Calculations on a two-dimensional structure of ordered Zr0.5Ti0.5SeTe with PET-MAD-S 1.6 (machine-learned potential) yield a frequency of the lowest Γ-point optical mode (negative values denote imaginary frequencies) of 68.74 cm⁻¹.

Calculations on Cu2ScAlO4 (C2/m, monoclinic) with MACE-MPA-0 (machine-learned potential) yield a frequency of the lowest Γ-point optical mode (negative values denote imaginary frequencies) of 92.08 cm⁻¹.

Calculations on YSi2TaO8 (I-4m2, tetragonal) with DFT (PBEsol) yield a frequency of the lowest Γ-point optical mode (negative values denote imaginary frequencies) of 113.7 cm⁻¹, an average high-frequency dielectric constant of 4.191, a n_avg (long-wavelength limit, mean over directions) of 2.047 and a birefringence (n_e − n_o) of 0.082.

Calculations on ordered Mg0.5Cd0.5Ga2O4 (F-43m, cubic) with MACE-MPA-0 (machine-learned potential) yield a frequency of the lowest Γ-point optical mode (negative values denote imaginary frequencies) of 121.0 cm⁻¹.

With MACE-MPA-0 (machine-learned potential), we obtain for ScTaO4 (Cmmm) a frequency of the lowest Γ-point optical mode (negative values denote imaginary frequencies) of 16.32 cm⁻¹.

With GFN1-xTB (tight binding), we obtain for a two-dimensional structure of tungsten disulfide (WS2) (uniaxial ΔL/L_0 = +1% along the in-plane direction orthogonal to a shortest lattice vector) a frequency of the lowest Γ-point optical mode (negative values denote imaginary frequencies) of 305.3 cm⁻¹.

With DFT (PBEsol), we obtain for ZrTiO4 (I-4m2) (+0.5% uniaxial strain along [110]) a frequency of the lowest Γ-point optical mode (negative values denote imaginary frequencies) of -141.1 cm⁻¹.

Calculations on In2GaP2As (P-3m1, trigonal) with PET-MAD-S 1.6 (machine-learned potential) yield a frequency of the lowest Γ-point optical mode (negative values denote imaginary frequencies) of 56.81 cm⁻¹.